Calculated properties

## alpha-aluminum oxide, copper-carbon pair (Cu_i–C_O), charge 0, spin 1/2, about C1 symmetry
HSE06 results
sum of Al atomic spin populations: 0.05 electrons
sum of C atomic spin populations: 0.33 electrons
sum of Cu atomic spin populations: 0.41 electrons
sum of O atomic spin populations: 0.21 electrons

## wurtzite aluminum nitride, titanium-carbon pair (Ti_Al–C_N), charge -1, spin 1/2, about Cs symmetry
r2SCAN on HSE06 geometries results
sum of Al atomic spin populations: 0.09 electrons
sum of C atomic spin populations: -0.02 electrons
sum of N atomic spin populations: 0.12 electrons
sum of Ti atomic spin populations: 0.82 electrons